Simulation summary

Formula	Space group	Case	Functional	Remark	Smallest-magnitude principal component of the indium-115 hyperfine interaction [MHz]	Intermediate-magnitude principal value of the ¹¹⁵In hyperfine tensor [MHz]	Principal ¹¹⁵In hyperfine coupling constant of largest magnitude [MHz]
bixbyite In2O3	Ia-3	S on O's site, charge +1, spin 1/2, about C1 symmetry, nucleus: In with 5 O at 2.09 to 2.22 Å and 1 S at 2.81 Å, 2.81 Å from the atom with the most spin	hybrid DFT (HSE06)	this charge is never the stable one; the isotropic part lacks core polarization	-31.8	-57.3	-58.3
InGaZnO$_{4}$ (IGZO)	P2/m	nitrogen-on-oxygen substitution, Ga and Zn ordered in rows, charge +1, spin 1, on the O site with 2 Ga and 2 Zn at a mean 1.99 Å, about Cs symmetry, nucleus: In with 6 O at 2.14 to 2.21 Å, 4.59 Å from the atom with the most spin, mean of 2 alike	hybrid DFT (HSE06)	this charge is never the stable one; the isotropic part lacks core polarization	-11.0	-12.8	-12.9